Calculated properties

* Ga$_2$Al$_3$P$_5$ (Cm, No. 8), (010) surface plane, 7.7 Å thick layer: DFT (LDA) (remark: doubtful: it includes the strain energy of another functional's geometry) E$_{surf}$ 1.03 J m-2
* Hf$_2$TiCN$_2$ (I4/mmm, No. 139), (001) surface plane, 13.7 Å thick layer: DFT-PBE E$_{surf}$ 0.96 J m-2